Simulation summary

sodium stannate (Na2SnO3) (space group C2/c, monoclinic) | r2SCAN shifted to the HSE06 gap | energy at which direct absorption first reaches 1 per micrometre: 4.56 eV | calculated excess of the optical onset over the energy gap: 0.17 eV | energy at which direct absorption first reaches 10 per micrometre: 5.02 eV | direct-transition absorption coefficient α(589 nm): 0.00 per μm | ideal solar conversion efficiency of a 0.5 micron thick PV cell without phonon-assisted absorption: 0.0 %
UHg3Te2Cl6 (space group P2_1/c, monoclinic) | r2SCAN+rVV10 shifted to the HSE06 gap | energy at which direct absorption first reaches 1 per micrometre: 4.03 eV | calculated excess of the optical onset over the energy gap: 0.89 eV | energy at which direct absorption first reaches 10 per micrometre: 5.44 eV | direct-transition absorption coefficient α(589 nm): 0.00 per μm | ideal solar conversion efficiency of a 0.5 micron thick PV cell without phonon-assisted absorption: 0.6 %
CsHIF7 (space group P-1, triclinic) | r2SCAN shifted to the HSE06 gap+SOC | energy at which direct absorption first reaches 1 per micrometre: 6.09 eV | calculated excess of the optical onset over the energy gap: 0.01 eV | energy at which direct absorption first reaches 10 per micrometre: 6.09 eV | direct-transition absorption coefficient α(589 nm): 0.00 per μm | ideal solar conversion efficiency of a 0.5 micron thick PV cell without phonon-assisted absorption: 0.0 %
Cs2PbN2O6Cl2 (space group I4_1/amd, tetragonal) | r2SCAN shifted to the HSE06 gap+SOC | energy at which direct absorption first reaches 1 per micrometre: 3.22 eV | calculated excess of the optical onset over the energy gap: 0.00 eV | energy at which direct absorption first reaches 10 per micrometre: 4.18 eV | direct-transition absorption coefficient α(589 nm): 0.00 per μm | ideal solar conversion efficiency of a 0.5 micron thick PV cell without phonon-assisted absorption: 2.7 %
HfGe2F8 (space group C2/m, monoclinic) | r2SCAN+rVV10 shifted to the HSE06 gap | energy at which direct absorption first reaches 1 per micrometre: 6.21 eV | calculated excess of the optical onset over the energy gap: 0.12 eV | energy at which direct absorption first reaches 10 per micrometre: 6.25 eV | direct-transition absorption coefficient α(589 nm): 0.00 per μm | ideal solar conversion efficiency of a 0.5 micron thick PV cell without phonon-assisted absorption: 0.0 %
P2TeO6F2 (space group P-3, trigonal) | r2SCAN shifted to the HSE06 gap+SOC | energy at which direct absorption first reaches 1 per micrometre: 4.69 eV | calculated excess of the optical onset over the energy gap: 0.00 eV | energy at which direct absorption first reaches 10 per micrometre: 4.78 eV | direct-transition absorption coefficient α(589 nm): 0.00 per μm | ideal solar conversion efficiency of a 0.5 micron thick PV cell without phonon-assisted absorption: 0.0 %
CrCuRbCl6 (space group C2, monoclinic) | r2SCAN+U+rVV10 shifted to the HSE06 gap | energy at which direct absorption first reaches 1 per micrometre: 2.88 eV | calculated excess of the optical onset over the energy gap: 0.03 eV | energy at which direct absorption first reaches 10 per micrometre: 3.69 eV | direct-transition absorption coefficient α(589 nm): 0.00 per μm | ideal solar conversion efficiency of a 0.5 micron thick PV cell without phonon-assisted absorption: 2.6 %
MnCaK2Br6 (space group R-3, rhombohedral) | r2SCAN+U+rVV10 shifted to the HSE06 gap | energy at which direct absorption first reaches 1 per micrometre: 5.27 eV | calculated excess of the optical onset over the energy gap: 0.08 eV | energy at which direct absorption first reaches 10 per micrometre: 5.71 eV | direct-transition absorption coefficient α(589 nm): 0.00 per μm | ideal solar conversion efficiency of a 0.5 micron thick PV cell without phonon-assisted absorption: 0.0 %
K3Ni2F7 (space group I4/mmm) | r2SCAN+U shifted to the HSE06 gap | energy at which direct absorption first reaches 1 per micrometre: 6.54 eV | calculated excess of the optical onset over the energy gap: 0.23 eV | energy at which direct absorption first reaches 10 per micrometre: 6.67 eV | direct-transition absorption coefficient α(589 nm): 0.00 per μm | ideal solar conversion efficiency of a 0.5 micron thick PV cell without phonon-assisted absorption: 0.0 %
Cu3CoF8 (space group P1) | r2SCAN+U shifted to the HSE06 gap | energy at which direct absorption first reaches 1 per micrometre: 2.90 eV | calculated excess of the optical onset over the energy gap: 0.01 eV | energy at which direct absorption first reaches 10 per micrometre: 3.25 eV | direct-transition absorption coefficient α(589 nm): 0.00 per μm | ideal solar conversion efficiency of a 0.5 micron thick PV cell without phonon-assisted absorption: 5.6 %
AlInFeF6 (space group C2, monoclinic) | r2SCAN+U shifted to the HSE06 gap | energy at which direct absorption first reaches 1 per micrometre: 4.96 eV | calculated excess of the optical onset over the energy gap: 0.99 eV | energy at which direct absorption first reaches 10 per micrometre: 5.09 eV | direct-transition absorption coefficient α(589 nm): 0.00 per μm | ideal solar conversion efficiency of a 0.5 micron thick PV cell without phonon-assisted absorption: 0.0 %
La3SnO6 (space group R-3) | r2SCAN shifted to the HSE06 gap | energy at which direct absorption first reaches 1 per micrometre: 3.42 eV | calculated excess of the optical onset over the energy gap: 0.12 eV | energy at which direct absorption first reaches 10 per micrometre: 3.42 eV | direct-transition absorption coefficient α(589 nm): 0.00 per μm | ideal solar conversion efficiency of a 0.5 micron thick PV cell without phonon-assisted absorption: 0.7 %